Calculated properties

When a neutral missing fluorine atom in silver fluoride AgF (P6₃/mmc) (F-rich case, periodic cell with 36 atoms) is calculated with r2SCAN+D4, the defect formation energy is 2.8 eV.

We ran DFT (r2SCAN) on a neutral barium antisite on the strontium site in BaSrBiAt (R3m) (pure-element reservoirs, 28-atom supercell) and found that its defect formation energy is -0.2 eV.

We ran PET-OMat-S (machine-learned potential) on a neutral scandium antisite on the tellurium site (site 2 of 2) in Sc₆Te₃SeS₂ (C2/m) (pure-element reservoirs, 36-atom supercell) and found that its defect formation energy is 4.3 eV.

We ran DFT (r2SCAN) on a neutral missing chlorine atom in CsClF₂ (R3̄m) (pure-element reservoirs, 32-atom supercell) and found that its defect formation energy is 2.2 eV.

We ran r2SCAN+SOC on a neutral Cu vacancy in YCuSi (P4/nmm) (24-atom cell, from the pure elements) and found that its defect formation energy is 1.0 eV.

When a neutral Ge-on-Rh antisite (site 2 of 3) in Sr2MgRh4Ge3 (P-4m2) (30-atom cell, from the pure elements) is calculated with r2SCAN+SOC (remark: doubtful: it includes the strain energy of another functional's geometry), the defect formation energy is 2.0 eV.

When a neutral missing hafnium atom (6-fold site) in scandium hafnium silicide ScHf₅Si₄ (P4/m) (pure-element reservoirs, 40-atom supercell) is calculated with hybrid DFT (HSE06) (remark: doubtful: it includes the strain energy of another functional's geometry), the defect formation energy is 3.9 eV.

When a neutral missing calcium atom in intermetallic Ca₂Pt₃Zn (R3̄m) (pure-element reservoirs, 24-atom supercell) is calculated with hybrid DFT (HSE06) (remark: doubtful: it includes the strain energy of another functional's geometry), the defect formation energy is 2.0 eV.

When a neutral Sc-on-Zr antisite in Sc3ZrSb2 (P-4m2) (24-atom cell, from the pure elements) is calculated with MACE-MPA-0 (machine-learned potential), the defect formation energy is -0.1 eV.

We ran hybrid DFT (HSE06) on a neutral carbon interstitial in Y₂Sc₂Ge₂N (I4/mmm) (pure-element reservoirs, 35-atom supercell) (remark: doubtful: it includes the strain energy of another functional's geometry) and found that its defect formation energy is 1.0 eV.

When a neutral Y vacancy (6-fold site) in Y2SSe2 (Cmcm) (30-atom cell, from the pure elements) is calculated with DFT (PBEsol) (remark: doubtful: the cell, or its vacuum, may be too small for this result), the defect formation energy is 6.7 eV.

We ran PET-OMAD-S (machine-learned potential) on a neutral missing barium atom in BaAg₂SiSe₂Te₂ (C2) (pure-element reservoirs, 32-atom supercell) and found that its defect formation energy is 4.8 eV.

When a neutral silver antisite on the scandium site in intermetallic Sc₂FeAg (P4/mmm) (pure-element reservoirs, 32-atom supercell) is calculated with OFR2 (remark: doubtful: it includes the strain energy of another functional's geometry), the defect formation energy is 1.3 eV.

When a neutral Ga interstitial in Ga4PAsSb2 (Amm2) (32-atom cell, from the pure elements) is calculated with DFT (r2SCAN), the defect formation energy is 2.3 eV.

We ran DFT (r2SCAN) on a neutral Al-on-Ni antisite in Pt3NiAl5 (P3m1) (36-atom cell, from the pure elements) (remark: doubtful) and found that its defect formation energy is -1.8 eV.

When a neutral missing nitrogen atom (next to 2 Y and 4 Zr) in yttrium zirconium nitride YZr₃N₄ (Cmmm) (pure-element reservoirs, 32-atom supercell) is calculated with PET-OMAD-S (machine-learned potential), the defect formation energy is 3.8 eV.

We ran DFT (PBEsol) on a neutral nickel antisite on the copper site (next to 4 Ag, 4 Cu and 4 Sn) in intermetallic Ag₂Cu₃NiSn₂ (Pmm2) (pure-element reservoirs, 32-atom supercell) and found that its defect formation energy is -0.2 eV.

When a neutral missing germanium atom (site 1 of 2) in Y₆Ge₃Se₂Te (C2/m) (pure-element reservoirs, 36-atom supercell) is calculated with PET-OMAD-S (machine-learned potential), the defect formation energy is 2.3 eV.

We ran DFT (PBEsol) on a neutral missing gold atom (next to 9 Au and 1 Cu) in intermetallic SrAu₁₁Cu (P1̄) (pure-element reservoirs, 26-atom supercell) and found that its defect formation energy is 0.9 eV.

When a neutral missing phosphorus atom (site 1 of 2) in In₃P₂As (P6₃mc) (pure-element reservoirs, 36-atom supercell) is calculated with hybrid DFT (HSE06) (remark: doubtful: it includes the strain energy of another functional's geometry), the defect formation energy is 3.1 eV.

When a neutral missing titanium atom in intermetallic TiMn₂Al (P4/mmm) (pure-element reservoirs, 32-atom supercell) is calculated with PET-OMat-S (machine-learned potential), the defect formation energy is 3.2 eV.

We ran hybrid DFT (HSE06) on a neutral missing antimony atom (next to 4 In) in indium gallium antimonide In₅GaSb₆ (P2) (pure-element reservoirs, 24-atom supercell) (remark: doubtful: it includes the strain energy of another functional's geometry) and found that its defect formation energy is 2.7 eV.

When a neutral silicon antisite on the carbon site (site 4 of 8) in W₃Si₅C₈ (Cm) (pure-element reservoirs, 32-atom supercell) is calculated with hybrid DFT (HSE06) (remark: doubtful: it includes the strain energy of another functional's geometry), the defect formation energy is 2.2 eV.

When a neutral yttrium antisite on the lithium site in lithium yttrium fluoride LiYF₄ (I4₁/a) (pure-element reservoirs, 24-atom supercell) is calculated with DFT (r2SCAN), the defect formation energy is 3.4 eV.